DFT results

compound, space group, method, result
MgZn3Te4, I-42m, r²SCAN+rVV10, electron effective mass for density of states calculations 0.15 m0; effective DOS N_c (T = 300 K) 1.4e+18 cm⁻³; CB1–CB2 separation 0.63 eV; effective mass (holes) 0.59 m0; density of states effective mass of holes 1.8 m0; effective density of states in the valence band at 300 K 6.1e+19 cm⁻³
triclinic Ni2GaSeS2, "P1, no. 1", r2SCAN, electron effective mass for density of states calculations 4.6 m0; effective DOS N_c (T = 300 K) 2.5e+20 cm⁻³; CB1–CB2 separation within the CBM spin channel 0.01 eV; effective mass (holes) 1.9 m0; density of states effective mass of holes 3.1 m0; effective density of states in the valence band at 300 K 1.4e+20 cm⁻³
Zn2SnF6, P-31m, r2SCAN, electron effective mass for density of states calculations 0.56 m0; effective DOS N_c (T = 300 K) 1e+19 cm⁻³; CB1–CB2 separation 2.11 eV; effective mass (holes) 1.2 m0; density of states effective mass of holes 1.8 m0; effective density of states in the valence band at 300 K 6.2e+19 cm⁻³
ZrF4·3H2O, P-1, r²SCAN+rVV10, electron effective mass for density of states calculations 11 m0; effective DOS N_c (T = 300 K) 9.6e+20 cm⁻³; CB1–CB2 separation 0.08 eV; effective mass (holes) 36 m0; density of states effective mass of holes 18 m0; effective density of states in the valence band at 300 K 1.9e+21 cm⁻³
double perovskite La2NiRuO6, -, r²SCAN+U, electron effective mass for density of states calculations 1.2 m0; effective DOS N_c (T = 300 K) 3.5e+19 cm⁻³; CB1–CB2 separation within the CBM spin channel 0.11 eV; separation between the spin-up and spin-down conduction band minima 1.28 eV; effective mass (holes) 3.6 m0; density of states effective mass of holes 2.9 m0
orthorhombic BaNiUSe3, "Cmcm, no. 63", r²SCAN+rVV10, electron effective mass for density of states calculations 3.9 m0; effective DOS N_c (T = 300 K) 2e+20 cm⁻³; CB1–CB2 separation within the CBM spin channel 0.00 eV; separation between the spin-up and spin-down conduction band minima 0.32 eV; effective mass (holes) 1.8 m0; density of states effective mass of holes 1.7 m0
trigonal LiLaBe2H8, "P-3, no. 147", r2SCAN, electron effective mass for density of states calculations 2.9 m0; effective DOS N_c (T = 300 K) 1.3e+20 cm⁻³; CB1–CB2 separation 0.00 eV; effective mass (holes) 1.2 m0; density of states effective mass of holes 4.4 m0; effective density of states in the valence band at 300 K 2.4e+20 cm⁻³
tetragonal BiGa2S4, "P4/nnc, no. 126", r2SCAN, electron effective mass for density of states calculations 7.5 m0; effective DOS N_c (T = 300 K) 5.1e+20 cm⁻³; CB1–CB2 separation 0.00 eV; effective mass (holes) 2.2 m0; density of states effective mass of holes 3.8 m0; effective density of states in the valence band at 300 K 1.9e+20 cm⁻³
rhombohedral Rb2U3RuO12, "R-3m, no. 166", r2SCAN, electron effective mass for density of states calculations 7.1 m0; effective DOS N_c (T = 300 K) 4.7e+20 cm⁻³; CB1–CB2 separation within the CBM spin channel 0.01 eV; effective mass (holes) 4.0 m0; density of states effective mass of holes 7.0 m0; effective density of states in the valence band at 300 K 4.6e+20 cm⁻³
trigonal BaGeIrO6, "P312, no. 149", r2SCAN, electron effective mass for density of states calculations 1.8 m0; effective DOS N_c (T = 300 K) 6.3e+19 cm⁻³; CB1–CB2 separation within the CBM spin channel 0.52 eV; effective mass (holes) 8.8 m0; density of states effective mass of holes 8.3 m0; effective density of states in the valence band at 300 K 6e+20 cm⁻³
monoclinic Bi3MnS6, "P21/m, no. 11", r2SCAN, electron effective mass for density of states calculations 2.4 m0; effective DOS N_c (T = 300 K) 9.4e+19 cm⁻³; CB1–CB2 separation within the CBM spin channel 0.78 eV; effective mass (holes) 4.2 m0; density of states effective mass of holes 7.8 m0; effective density of states in the valence band at 300 K 5.5e+20 cm⁻³
monoclinic NaCa2PbCl8, "P2/m, no. 10", r²SCAN+rVV10, electron effective mass for density of states calculations 7.2 m0; effective DOS N_c (T = 300 K) 4.8e+20 cm⁻³; CB1–CB2 separation within the CBM spin channel 4.54 eV; effective mass (holes) 5.9 m0; density of states effective mass of holes 6.7 m0; effective density of states in the valence band at 300 K 4.3e+20 cm⁻³